r2SCAN meta-GGA predicts that an O atom (bonded to 2 In, 1 Ga and 1 Zn; 3.54 Å from the defect) at an O vacancy holding one H (charge -1; as H on metal; the missing O was bonded to 2 In and 1 Zn; nearest metals In at 2.0 Å, In at 2.1 Å, Zn at 2.4 Å, Ga at 2.8 Å and Ga at 2.9 Å) in a-InGaZnO4 (remark: not checked against measurements; a learned potential made the glass; metals trap two of the electrons, and in HSE06 such forms are almost never as stable as charge +1; without the cell's charged background, about 0.2 eV higher per unit of positive charge; with the core hole its sign may differ) has an initial-state O 1s binding-energy shift (relative to its element's mean in the defect-free film) of -0.36 eV and an initial-state O 1s binding-energy shift (relative to the same atom without the defect) of -0.03 eV.